Computed values

Y<sub>2</sub>Sc<sub>2</sub>Ge<sub>2</sub>O (I4/mmm)
functional: r2SCAN
shear modulus of elasticity: 64.5 GPa
modulus of elasticity in tension: 158 GPa
lateral contraction ratio ν: 0.23
D<sub>calc</sub>: 5.13 g/cm^3
bulk modulus: 96.6 GPa
elastic anisotropy (universal index): 0.20

Rb<sub>2</sub>HoYO<sub>4</sub> (P-3m1)
functional: r2SCAN
formation enthalpy: -2.98 eV per atom

Sr<sub>6</sub>BiO<sub>8</sub> (Fm-3m)
functional: r2SCAN
mean Bader effective charge Q<sub>B</sub> of Sr: 1.56 e
mean Bader effective charge Q<sub>B</sub> of Bi: 2.02 e
mean Bader effective charge Q<sub>B</sub> of O: -1.42 e

C<sub>2</sub>H<sub>6</sub>OSe (P-1)
functional: r2SCAN+rVV10 shifted to the HSE06 gap
refractive index n (λ → ∞): 1.72
electronic part of the relative permittivity (ε<sub>el</sub>): 2.97
index of refraction at 589 nm: 1.75
birefringence in the long-wavelength limit: 0.143
birefringence Δn at 589 nm: 0.155
Abbe number V<sub>d</sub>: 41

Rb4Cd3Cl10 (I4/mmm)
functional: r2SCAN+rVV10
n-type DOS effective mass: 0.53 m_e
300 K effective density of conduction-band states N<sub>C</sub>: 9.8e+18 cm^-3
energy separation between the two lowest conduction bands: 0.73 eV
effective mass of a hole (m*<sub>h</sub>): 1.5 m_e
hole DOS effective mass: 2.7 m_e
N<sub>V</sub> (300 K): 1.1e+20 cm^-3

Sc<sub>6</sub>MoAs<sub>2</sub> (P-62m)
functional: r2SCAN
product of resistivity and electron mean free path along the least favourable axis: 109 ×10⁻¹⁶ Ω m²

ordered Rb<sub>0.5</sub>K<sub>0.5</sub>SbS<sub>2</sub> (C2)
functional: r2SCAN+rVV10
n-type DOS effective mass: 1.3 m_e
300 K effective density of conduction-band states N<sub>C</sub>: 3.9e+19 cm^-3
energy separation between the two lowest conduction bands: 0.03 eV
effective mass of a hole (m*<sub>h</sub>): 1.1 m_e
hole DOS effective mass: 1.2 m_e
N<sub>V</sub> (300 K): 3.1e+19 cm^-3

MgZrZnAl (Pmmm)
functional: r2SCAN
EFG V<sub>zz</sub> (Mg): 1.50 ×10²¹ V/m²
η<sub>Q</sub>(Mg): 0.20
unsigned quadrupole coupling constant (QCC) of Mg: 7.20 MHz
highest pure quadrupole resonance frequency of magnesium: 2.14 MHz
EFG V<sub>zz</sub> (Zr): -2.54 ×10²¹ V/m²
η<sub>Q</sub>(Zr): 0.60

K<sub>3</sub>CaMn<sub>2</sub>Cl<sub>9</sub> (P-3m1)
functional: r2SCAN+U+rVV10 shifted to the HSE06 gap
refractive index n (λ → ∞): 1.68
electronic part of the relative permittivity (ε<sub>el</sub>): 2.83
index of refraction at 589 nm: 1.71
birefringence in the long-wavelength limit: 0.001
birefringence Δn at 589 nm: 0.001
Abbe number V<sub>d</sub>: 42

MgGa<sub>2</sub> (Pbam)
functional: r2SCAN
C<sub>11</sub>: 92.7 GPa
C<sub>12</sub>: 39.2 GPa
C<sub>13</sub>: 46.6 GPa
C<sub>22</sub>: 116 GPa
C<sub>23</sub>: 31.0 GPa
C<sub>33</sub>: 108 GPa

Y<sub>4</sub>ScSe<sub>5</sub> (I4/mmm)
functional: r2SCAN
absorption cross section per unit volume of a small sphere in water from 400 to 700 nm: 51 μm²/μm³
absorption cross section per unit volume of a small sphere in water from 700 to 1350 nm: 6.0 μm²/μm³

Sc<sub>4</sub>COS<sub>2</sub> (P2/m)
functional: r2SCAN
imaginary dielectric function ε<sub>2</sub> (interband only) at 0.5 eV: 20
imaginary dielectric function ε<sub>2</sub> (interband only) at 0.75 eV: 16
imaginary dielectric function ε<sub>2</sub> (interband only) at 1 eV: 8.3
imaginary dielectric function ε<sub>2</sub> (interband only) at 1.25 eV: 9.0
imaginary dielectric function ε<sub>2</sub> (interband only) at 1.5 eV: 6.0
imaginary dielectric function ε<sub>2</sub> (interband only) at 2 eV: 3.2

IrGe4 (P3121)
functional: r2SCAN
mean Bader effective charge Q<sub>B</sub> of Ir: -0.96 e
mean Bader effective charge Q<sub>B</sub> of Ge: 0.24 e

LaCr3Ti4O12 (Im-3)
functional: r2SCAN+U
plasma frequency: 1.37 eV
root-mean-square Fermi velocity: 2.28 ×10⁵ m/s
ρλ: 61.4 ×10⁻¹⁶ Ω m²
spin polarization of the current: 100 %

ordered AlSBr<sub>0.5</sub>Cl<sub>0.5</sub> (Cm)
functional: r2SCAN+rVV10
hole mass along the b-axis: 0.52 m_e
c-axis hole effective mass: 8.3 m_e

NbFeB<sub>4</sub> (P6/mmm)
functional: r2SCAN
imaginary dielectric function ε<sub>2</sub> (interband only) at 0.5 eV: 41
imaginary dielectric function ε<sub>2</sub> (interband only) at 0.75 eV: 43
imaginary dielectric function ε<sub>2</sub> (interband only) at 1 eV: 37
imaginary dielectric function ε<sub>2</sub> (interband only) at 1.25 eV: 38
imaginary dielectric function ε<sub>2</sub> (interband only) at 1.5 eV: 31
imaginary dielectric function ε<sub>2</sub> (interband only) at 2 eV: 28

Zr<sub>6</sub>Ni<sub>16</sub>Ga<sub>7</sub> (Fm-3m)
functional: r2SCAN
reflectance at a wavelength of 450 nm: 54 %
reflectance at a wavelength of 550 nm: 56 %
reflectance at a wavelength of 633 nm: 62 %
reflectance at a wavelength of 650 nm: 61 %

LaGd(PO4)2 (I-4m2), 155Gd Mössbauer spectrum
functional: r2SCAN
δ(Gd) relative to the SmPd<sub>3</sub> source: 0.64 mm/s
nuclear quadrupole coupling constant of gadolinium: -4.89 mm/s
EFG V<sub>zz</sub> (Gd): -11.1 ×10²¹ V/m²
η<sub>Q</sub>(Gd): 0.00

Nb<sub>3</sub>NiAl<sub>3</sub>Ge<sub>2</sub> (P-62m)
functional: r2SCAN
per-atom electron population of the occupied Ge(4s) states: 1.1
occupied Ge 4s band center relative to the Fermi level: -10.30 eV
per-atom electron population of the occupied Ge(4p) states: 2.8
occupied Ge 4p band center relative to the Fermi level: -4.36 eV

Rb<sub>3</sub>CdNp<sub>2</sub>O<sub>9</sub> (P-3m1)
functional: r2SCAN
computed minimum direct energy gap: 0.66 eV
computed energy gap including spin-orbit interaction: 0.48 eV

La<sub>5</sub>Zn<sub>2</sub>Sn<sub>5</sub> (C2/m)
functional: r2SCAN
imaginary dielectric function ε<sub>2</sub> (interband only) at 3 eV: 14
imaginary dielectric function ε<sub>2</sub> (interband only) at 5 eV: 8.9

Ba<sub>3</sub>Cu<sub>2</sub>O<sub>4</sub>F<sub>2</sub> (I4/mmm)
functional: r2SCAN
nearest-neighbour Cu–O distance: 1.97 Å
nearest-neighbour Cu–F distance: 2.64 Å
nearest-neighbour Ba–O distance: 2.70 Å

BaAg2Ta2O7 (I4/mmm)
functional: r2SCAN
EFG V<sub>zz</sub> (Ag): 0.32 ×10²¹ V/m²
η<sub>Q</sub>(Ag): 0.00
EFG V<sub>zz</sub> (Ba): -0.24 ×10²¹ V/m²
η<sub>Q</sub>(Ba): 0.00
unsigned quadrupole coupling constant (QCC) of Ba: 1.35 MHz
highest pure quadrupole resonance frequency of barium: 0.677 MHz

Eu(BH<sub>4</sub>)<sub>2</sub> (Pbcn)
functional: r2SCAN
c-axis hole effective mass: 22 m_e
hole mass along the b-axis: 48 m_e

Ti3MoRh (Cmcm)
functional: r2SCAN
plasma frequency: 2.94 eV
root-mean-square Fermi velocity: 2.70 ×10⁵ m/s
ρλ: 17.4 ×10⁻¹⁶ Ω m²
smallest intraband plasma frequency: 2.26 eV
Drude plasma energy (maximum over directions): 3.24 eV
resistivity × MFP along the best axis: 13.7 ×10⁻¹⁶ Ω m²

CsZnScTe2Se (Cmcm)
functional: r2SCAN+rVV10
nearest-neighbour Zn–Se distance: 2.51 Å
nearest-neighbour Zn–Te distance: 2.60 Å
nearest-neighbour Sc–Se distance: 2.83 Å
nearest-neighbour Cs–Se distance: 3.72 Å

La2MgSnN (P4/mmm)
functional: r2SCAN
unsigned quadrupole coupling constant (QCC) of N: 2.41 MHz
highest pure quadrupole resonance frequency of nitrogen: 1.81 MHz

Na<sub>2</sub>Cu<sub>2</sub>Si<sub>4</sub>O<sub>11</sub> (P-1)
functional: r2SCAN
C<sub>24</sub>: 11.2 GPa
C<sub>25</sub>: -13.6 GPa
C<sub>26</sub>: -20.8 GPa
C<sub>34</sub>: 21.1 GPa
C<sub>35</sub>: -18.2 GPa
C<sub>36</sub>: -11.7 GPa

CaLaPdGe<sub>2</sub> (C2/m)
functional: r2SCAN
CIELAB lightness L*: 74
a*: -2
yellowness (b*): 2
C* value in CIELAB color space: 3

Fe<sub>2</sub>VS<sub>4</sub> (Cm)
functional: r2SCAN
C<sub>11</sub>: 134 GPa
C<sub>12</sub>: 45.6 GPa
C<sub>13</sub>: 42.8 GPa
C<sub>22</sub>: 124 GPa
C<sub>23</sub>: 51.2 GPa
C<sub>33</sub>: 139 GPa

SrCoF<sub>6</sub> (R-3)
functional: r2SCAN+U
mean atomic spin moment of cobalt including its induced spin density: 1 μB

CaTi(PO<sub>4</sub>)<sub>2</sub> (P-3m1)
functional: r2SCAN
formation enthalpy: -2.87 eV per atom